Calculated properties

| compound | space group | system | lab value | theory | result |
|---|---|---|---|---|---|
| orthorhombic Ni₅GeO₁₀B₂ | Pnma | - | - | r2SCAN+U | formation energy -1.80 eV/atom |
| orthorhombic TiLu₄N₅ | Immm | - | - | DFT (r2SCAN) | bulk modulus 202 GPa |
| monoclinic In₁₂ScY₁₁S₃₆ | Pm | - | - | HSE06+D3 | theoretical band gap with spin-orbit coupling 3.01 eV; density 3.80 g/cm³; energy above competing phases 121 meV/atom |
| tetragonal PaYO₄ | I4₁/amd | - | - | DFT (r2SCAN) | magnetic moment 0.00 μB/atom |
| V4C3H | R-3m | (01-15) surface | - | DFT (r2SCAN) | work function 3.97 eV |
| monoclinic Mo₃La₂O₁₂ | C2/c | - | formation enthalpy -4324 kJ/mol (monoclinic) | r2SCAN+U | formation energy -2.64 eV/atom |
| monoclinic Au₃F₈ | P2₁/c | - | - | r2SCAN+rVV10 | exfoliation energy 26.1 meV/Å²; exfoliation energy without the dispersion term 12.6 meV/Å² |
| CrSi23O48 | C2 | - | - | hybrid DFT (HSE06) | theoretical band gap 4.25 eV |